Computed values

Ge on Si's site near the interface of pseudomorphic Si0.75Ge0.25 on Si(001), 2.0 Å into the Si from interface 1, at a site bonded to 4 Si, Fermi level at the VBM of Si0.75Ge0.25, against Ge and Si by DFT (r2SCAN) (remark: one site in one model; not checked against measurements) => E^f (q = 0) 0.03 eV
amorphous In-Ga-Zn oxide (In:Ga:Zn = 1:1:2), Ga atom (neighbours O at 1.83, 1.83, 1.86 and 1.88 Å; nearest metal In at 3.18 Å; 7.27 Å from the defect) at an O vacancy (charge +1; the missing O was bonded to 2 Ga and 1 Zn; nearest metals Ga at 1.9 Å, Zn at 2.3 Å, Ga at 2.4 Å, Zn at 3.1 Å and Ga at 3.5 Å) by DFT (r2SCAN) (remark: not checked against measurements; a learned potential made the glass; this method's Ga and In couplings were 30 to 70% too small in two measured radicals; the isotropic part lacks core polarization; this form is never the stable one in HSE06) => isotropic ⁶⁹Ga hyperfine interaction A_iso 120 MHz, smallest-magnitude principal value of the ⁶⁹Ga hyperfine tensor 115 MHz, ⁶⁹Ga hyperfine principal value (intermediate in magnitude) 115 MHz, ⁶⁹Ga hyperfine coupling Azz (largest-magnitude principal value) 131 MHz
Cl-doped cubic SrTiO3 (Pm-3m) with 4.17% of the O sites substituted (2.1×10²¹ cm⁻³), periodic array of neutral dopants, at the undoped r2SCAN lattice, no spin-orbit coupling by LAK on r²SCAN geometries (remark: the same calculation in HSE06 missed its lab check; forms that distort the whole host were lower; the Fermi level is uncertain) => EF − E_VBM 2.811 eV
a-In–Ga–Zn–O with cation ratio In:Ga:Zn = 3:1:1, O atom (neighbours Ga at 1.80 Å (which has 4 O), Ga at 1.82 Å (3 O); 3.84 Å from the defect) at an O vacancy holding one H (charge -1; as H on metal; the missing O was bonded to 2 In, 1 Ga and 1 Zn; nearest metals Zn at 2.0 Å, Ga at 2.1 Å, In at 2.3 Å, In at 2.5 Å and In at 3.2 Å) by LAK ΔSCF on r²SCAN geometries (remark: not checked against measurements; a learned potential made the glass; it may ionize in a larger cell; metals trap two of the electrons, and in HSE06 such forms are almost never as stable as charge +1; without the cell's charged background, about 0.2 eV higher per unit of positive charge) => O 1s chemical shift in binding energy, referenced to the average of all O sites in the defect-free film -0.91 eV
hexagonal gallium nitride, Mn replacing Ga adjacent to P replacing N, charge +1, Cs but nearly C3v symmetry, local vibrational mode: the 2nd highest of 3, in a phonon gap by HSE06 at r²SCAN's lattice (remark: its lab check passed, but had no case like this) => ω_harm 435 cm⁻¹
O-doped cubic BN (F-43m) with 3.12% of the N sites substituted (2.7×10²¹ cm⁻³), periodic array of neutral dopants, at the undoped r2SCAN lattice, no spin-orbit coupling by LAK on r²SCAN geometries (remark: the same calculation in HSE06 missed its lab check) => rigid-band electron optical effective mass of the undoped host at equal carrier density 0.450 m0, unscreened Drude plasma frequency of the pure host with equivalent rigid-band electron doping 2.85 eV
ordered Mg0.5Zn0.5O (Pmc21), Au replacing Zn, an ordered alloy by hybrid DFT (HSE06) => nearest-neighbour distance dNN of Au (neighbour: O), charge -1 2.04 Å, displacement of Au from the lattice site in charge state -1 0.70 Å
α-quartz silica, As replacing Si adjacent to Zr replacing Si, charge 0, spin 1/2, about C1 symmetry, nucleus: O with 2 Si at 1.62 to 1.63 Å, 4.22 Å from the atom with the most spin by r²SCAN on HSE06 geometries (remark: this charge is never the stable one; in a test radical the isotropic part was over 25% off the all-electron value) => isotropic hyperfine interaction with the oxygen-17 nucleus -4.74 MHz, ¹⁷O anisotropic hfi parameter (A∥ − a)/2 -3.08 MHz
C adsorbate on a stepped Rh(211) slab, 1.4 C atoms/nm², most stable site by rev-vdW-DF2 => maximum atomic displacement d_max in the host 0.17 Å, lattice distortion energy of the host 0.34 eV
orthorhombic MgZnO2 (Pmc2₁) doped with Mo at 3.12% of the Zn sites, i.e. 6.6×10²⁰ Mo per cm³, ordered alloy, periodic array of neutral dopants, at the undoped r2SCAN lattice, site symmetry 1, no spin-orbit coupling by DFT (r2SCAN) (remark: not checked against measurements; another form is close in energy, and other methods may prefer it) => average position of the lowest majority-spin Mo d state in the conduction band above E_VBM 2.65 eV, E_min(Mo d, majority spin, CB) − E_VBM 2.51 eV, top of the lowest spin-majority Mo d-derived band in the CB, measured from the VBM 2.82 eV, electron occupancy of the lowest spin-up (majority) Mo d level in the conduction band 100 %, percentage of the lowest majority-spin Mo d level in the conduction band residing on Mo 67 %
bare (110) surface of RuAl, ordered monolayer of the thiol C8H18S (R-SH → RS* + ½ H2, R = octyl), 3.19 molecules per nm², 2 per cell by r²SCAN+rVV10 on rev-vdW-DF2 geometries (remark: not checked against measurements; r2SCAN+rVV10's magnetism here may be an artefact) => per-molecule reaction energy ΔEr (from the uncoated surface and gaseous reactant, ΔEr < 0 favorable) -2.88 eV, work function of the bare surface 4.82 eV
ferroelectric o-phase (Pca21) ZrO2 (001) layer between two grounded W (110) contacts, 8 cation planes thick, bcc W strained to fit the film, abrupt single-domain model, polarization counted from cubic fluorite, with 1/2 F added for each outermost cation at its top interface, polarized toward the top interface by PBEsol on r²SCAN+rVV10 geometries (remark: not checked against measurements) => top-interface n-type SBH change from its stoichiometric value -0.16 eV